pristine copper (111) substrate, Sn atom (bonded to 4 O, and to Cu of the surface) of intact adsorbed Sn(OMe)4, adsorbate coverage of 1.14 per nm²
functional: RPBE ΔSCF on r2SCAN+rVV10 geometries
remark: not checked against measurements; partly dissociated, with a bond stretched by over 18%
core-level Sn 3d5/2 binding-energy shift (relative to Sn bonded to 4 O in gaseous Sn(OMe)4, after adding the adsorbate-free surface's work function): -2.58 eV